Q: What does revTPSS give for rhombohedral ordered Hf1.5Ti1.5N2 [R32] (at p = 4 GPa)?
A: The theoretical band gap is 0.00 eV.

Q: What does PBE give for orthorhombic ordered Hf0.5Zr0.5O2 [Cmmm]?
A: The theoretical band gap is 3.71 eV.

Q: What does HSE06 give for orthorhombic Li3Ag2F5 [Immm]?
A: The theoretical band gap is 2.61 eV.

Q: What does B3LYP give for tetragonal KScF4 (potassium tetrafluoroscandate) [I-4m2]?
A: The theoretical band gap is 8.28 eV.

Task: estimate the PBE0 result for monoclinic AgP2 (silver diphosphide) [P2_1/c] (+1.5% shear, axes [001] and [010]).
Answer: theoretical band gap 1.99 eV

Q: What does PBE+SOC give for tetragonal TaW2Cr2 [I4/mmm]?
A: The theoretical band gap is 0.00 eV.

Task: estimate the LDA result for cubic SnF2 (stannous fluoride) [Fm-3m].
Answer: theoretical band gap 3.08 eV

Task: estimate the r2SCAN result for hexagonal MoSiC2 [P6_3mc] (+2% (10-10) biaxial strain).
Answer: theoretical band gap 0.00 eV

Experimentally, Si0.5Ge0.5 (alloy, amorphous) has an optical gap of 1.43 eV (film, hydrogenated a-Si,Ge:H, about 50 at.% Ge, magnetron sputtered, Tauc plot).
Q: What does BLYP give for rhombohedral ordered Si0.5Ge0.5 [R3m]?
A: The theoretical band gap is 0.71 eV.

Q: What does PBE0@PBE give for Mg3H4O5 [P-3m1] (+2% uniaxial strain along [1-100], other dimensions held)?
A: The theoretical band gap is 6.62 eV.

Q: What does vdW-DF-cx give for orthorhombic ordered Ge0.25Si0.75O2 [Fmm2] (at p = 12 GPa)?
A: The theoretical band gap is 5.76 eV.

Q: What does PBE give for tetragonal Fe5Pt3Ni2 [P4/mmm]?
A: The theoretical band gap is 0.00 eV.